First-principles data

- TaV2MoP4 [Pmm2]: PET-OMat-S (machine-learned potential) bulk modulus 181 GPa
- GeSi5C6 [Pmm2]: r2SCAN meta-GGA bulk modulus 221 GPa
- Al3As2Sb [P3m1]: DFT-LDA bulk modulus 67 GPa
- La2Pt2Hg [Immm]: HSE06 hybrid DFT bulk modulus 90 GPa